{"formula": "Ti₅GaSi₂", "sg": "I4/mcm", "case": "neutral vacancy on the gallium sublattice (V_Ga), 32-atom host supercell, chemical potentials taken from the elemental phases", "xc": "HSE06 hybrid DFT", "remark": "doubtful: it includes the strain energy of another functional's geometry", "defect formation energy [eV]": 3.85}